{"formula": "OsAl", "sg": "Pm-3m", "case": "iron atom occupying an aluminum lattice site (Fe_Al), rich limits from the elemental reference phases or the onset of spontaneous vacancy formation, neglecting secondary compound phases", "xc": "RPBE on r²SCAN geometries", "remark": "not checked against measurements", "solution energy of Fe under Os-rich conditions, relative to bulk Fe [eV]": 0.15, "solution energy of Fe under Al-rich conditions, relative to bulk Fe [eV]": 0.88}
{"formula": "As-on-Ga substitution close to the interface of a pseudomorphic In0.5Ga0.5As layer on InP(001)", "case": "5.2 Å inside the In0.5Ga0.5As layer from interface no. 1, 4-fold As coordination", "xc": "r2SCAN", "remark": "one site in one model; the same calculation in HSE06 missed its lab check", "effective Hubbard correlation energy U of the defect at charge +1 [eV]": 0.30, "effective Hubbard correlation energy U of the defect at charge 0 [eV]": 0.88}
{"formula": "non-crystalline SiO2 on top of a single MoS2 monolayer", "case": "Mo atom (bonded to 5 S at 2.36 to 2.37 Å; 2.4 Å from the defect's centre; 2.9 Å into the monolayer MoS2 from the other interface) at an S vacancy (charge +1; spin moment 1 μB; 1.5 Å into the monolayer MoS2 from the interface) in a stack", "xc": "HSE06 ΔSCF on HSE06+D3(BJ) geometries", "remark": "atoms' shifts narrowly missed their lab check; one small model of the interface; the mean of any spin-split line; includes a wider rearrangement of the stack; atoms move off their sites; includes a move of the unpaired electrons, which photoemission may not show", "molybdenum 3d binding-energy shift relative to the mean line inside defect-free monolayer MoS2 [eV]": 0.33}
{"formula": "an N vacancy near the interface of SiO2 on Si3N4 (model 2)", "case": "4.9 Å into the amorphous Si3N4 from interface 2, at a site bonded to 3 Si", "xc": "TASK", "remark": "one site in one model; the same calculation in HSE06 missed its lab check", "thermodynamic transition level ε(+1/-1) relative to the valence band maximum of amorphous Si3N4 [eV]": 1.98}
{"formula": "In-site vacancy near the interface of Al2O3 atop In-terminated InP(001)", "case": "distance into InP from interface 1 of 3.5 Å, interface 1 being the upper (001) face of InP with cation termination, against Al2O3, neighbours 4 P", "xc": "r2SCAN", "remark": "one site in one model; shallow levels aren't counted; the defect moves or rebonds away from this site", "lowest-energy charge state over the entire InP bandgap [e]": 1}
{"formula": "SiH3CH3* → SiH2CH3* + H* on Si-terminated PtSi(011) (b < a < c) with 6.3 Cl nm⁻² preadsorbed", "case": "slab area 1.58 × 10⁻¹⁴ cm² per cell", "xc": "rev-vdW-DF2", "remark": "not checked against measurements; the surface itself rearranges", "ΔE_rxn (species adsorbed separately) [eV]": -0.06}
{"formula": "bare β-Ga2O3(010)", "case": "Cl atom (in Cl3Zr; bonded to Zr, and to Ga of the surface; one of 2 alike) of reacted ZrCl4 (split into Cl3Zr (on Ga and O) and Cl (on Ga)), coverage 0.73 per nm²", "xc": "r²SCAN on r²SCAN+rVV10 geometries", "remark": "the surface is metastable, as it has a lower form; other products may be lower", "ground-state QTAIM charge of Cl [e]": -0.61, "Bader charge on core-ionised Cl, counting the hole's positive charge [e]": 0.06, "extra electrons in the adsorbate's Bader volumes with the core hole relative to the ground state (overestimate of charge transfer)": 0.29}
{"formula": "As vacancy with added H near the Al2O3/As-terminated GaAs(001) interface", "case": "interface 1 (Al2O3 on the upper As-terminated GaAs(001) face), 0.7 Å into the GaAs", "xc": "HSE06", "remark": "one site in one model; its depth differs with its charge", "total spin magnetisation in charge state +1 [Bohr magnetons]": 1, "length of the shortest bond formed by the H atom, with Al, charge state +1 [Å]": 1.666, "IAO atomic charge of H for the defect in charge state +1 [e]": -0.23, "max. Hirshfeld spin per atom (Ga, q = +1) [Bohr magnetons]": 0.41}
{"formula": "HfSi2", "sg": "Cmcm", "case": "free-standing 0.47 nm diameter [100] nanowire, 4 atoms/cell, cell formula HfSi3, 300 K, I ∥ wire axis", "xc": "r2SCAN", "remark": "not checked against measurements; magnetic here, unlike the bulk, perhaps spuriously", "conductance in the ballistic limit (Fermi energy shifted by -0.2 eV) [G₀]": 3.11, "conductance in the ballistic limit (Fermi energy shifted by -0.1 eV) [G₀]": 2.04, "conductance in the ballistic limit (Fermi energy shifted by +0.1 eV) [G₀]": 1.95, "conductance in the ballistic limit (Fermi energy shifted by +0.2 eV) [G₀]": 1.38}
{"formula": "wurtzite GaN", "case": "vacancy–cadmium complex (v_Ga–Cd_Ga), overall spin moment 2 μB when the defect charge is 0, 3 μB when it is -1, metastable arrangement when it is 0", "xc": "r2SCAN", "remark": "the same atoms are lower as another defect; may be a broken-symmetry spin state; the spin is unsure; such barriers missed their lab check, and real ones can be far lower", "Marcus barrier height for electron trapping at the defect with charge 0 [eV]": 2.11, "Marcus barrier for hole capture in charge state -1 [eV]": 0.02}
{"formula": "amorphous In-Ga-O with In:Ga = 1:1", "case": "O atom (bonded to 3 In; 3.49 Å from the defect) at an O vacancy with one H 3.7 Å away (charge -1; as H on metal; the missing O was bonded to 1 In and 2 Ga; the metals nearest to the vacant site are In at 1.5 Å, In at 2.0 Å, In at 2.4 Å, In at 3.3 Å and Ga at 3.3 Å)", "xc": "HSE06 on r²SCAN geometries", "remark": "such values missed their lab check; a learned potential made the glass; it may ionize in a larger cell; metals trap two of the electrons, and in HSE06 such forms are almost never as stable as charge +1", "¹⁷O C_Q [MHz]": 5.98}
{"formula": "alpha-quartz SiO2", "sg": "P3221", "case": "C on O's site next to interstitial Li, charge 0, spin 1/2, about C1 symmetry, nucleus: Si with 3 O at 1.60 to 1.66 Å and 1 C at 1.86 Å, part of the defect, 1.86 Å from the atom with the most spin", "xc": "HSE06", "remark": "the isotropic part lacks core polarization", "²⁹Si Fermi contact term [MHz]": 42.5, "anisotropic part b of the silicon-29 hyperfine interaction (where A∥ = a + 2b) [MHz]": -1.24}
{"formula": "rutile-structured TiO2 with 1 strontium substituted for titanium and 1 missing oxygen atom per 12 formula units", "case": "space group P1, fully optimized lattice, most stable atomic arrangement found", "xc": "r²SCAN+rVV10", "remark": "not checked against measurements; the rutile cell is probably only metastable; the rutile cell is partly reconstructed; the rutile cell can't hold a distortion that may lower it", "average Ti bond length [Å]": 1.921, "minimum bond length around Ti [Å]": 1.729, "effective coordination number of Ti": 5.2, "greatest distance of any Ti atom from its ideal site [Å]": 1.85, "average Sr bond length [Å]": 2.605, "minimum bond length around Sr [Å]": 2.399}
{"formula": "intermediate II of the aqueous-phase, NH3-assisted hydrolysis of Ge–Si in GeH(SiH3)(OH)–SiH3 (SiGe cluster)", "case": "3 further explicit waters, etchant at 1 mol/L, associative path; at this point: with the bond broken and a new group on the center", "xc": "ωB97M-V/SMD//B3LYP-D4", "intrinsic atomic orbital (IAO) charge on the Ge center [e]": 0.99, "partial charge on the leaving silicon from intrinsic atomic orbital analysis [e]": -0.29}
{"formula": "one additional N atom incorporated in an amorphous W64B20N16 matrix", "case": "mean value for the set of cells", "xc": "r²SCAN on a learned potential's geometries", "remark": "exchange with the host's own atoms wasn't searched, and may be easier; a learned potential made the glass", "⟨a⟩ along the easiest percolating path [Å]": 1.3}
{"formula": "Si(100)-2×1 surface saturated with H–Si–Si–OH dimers, all oriented the same way within a row", "case": "Cl atom (bonded to In; one of 3 alike) of intact adsorbed InCl3, at a coverage of 0.85/nm²", "xc": "r²SCAN on r²SCAN+rVV10 geometries", "remark": "the surface is metastable, as it has a lower form", "ground-state QTAIM charge of Cl [e]": -0.57, "difference between the highest and lowest initial-state Cl 2p3/2 shifts of like atoms [eV]": 0.23}